Simulation summary

| Formula | Symmetry | Case | Method | Remark | Result | experiment |
|---|---|---|---|---|---|---|
| Mg2AlNbO6 | Fm-3m | - | SevenNet-l3i5 (machine-learned potential) | - | heat of formation -2.33 eV atom⁻¹ | - |
| HfSiO4 | I41/amd | - | GLLB-SC | doubtful: the result may have an error that comes from the set-up or the analysis | m<sub>e</sub>* 2.05 m_e | - |
| Ni2Al | I4/mmm | - | HSE06 hybrid DFT | - | near-Fermi-level density of states (DOS, window half-width ≈ 0.2 eV) 0.358 states/eV per atom; Fermi-surface average of v<sub>F</sub> 6.255 10⁵ m/s | - |
| rhombohedral barium zinc selenide (Ba<sub>3</sub>ZnSe<sub>4</sub>) | R-3c | +0.8% axial strain in the [0001] direction | r2SCAN meta-GGA | - | mean ε<sub>trans</sub> -0.160 % | - |
| 14H-carborundum | - | - | r²SCAN+D3(BJ) | - | computed E<sub>g</sub>^dir 3.356 eV | SiC (3C, F-43m): smallest direct gap 6.0 eV (298 K) |
| tetragonal intermetallic La<sub>2</sub>Y<sub>4</sub>Li<sub>5</sub>Au | I4/mmm | - | r2SCAN meta-GGA | - | mean atomic volume 26.2 Å^3/atom | - |
| hexagonal thallium ytterbium sulfide (TlYbS<sub>2</sub>) | P6<sub>3</sub>/mmc | fixed CsYbS<sub>2</sub> cell | r2SCAN meta-GGA | 4f levels left out | computed E<sub>g</sub>^dir 2.424 eV | - |
| tetragonal intermetallic Sc<sub>3</sub>MoCo<sub>4</sub> | P4/mmm | - | SevenNet-0 (machine-learned potential) | - | bulk modulus K 140 GPa | - |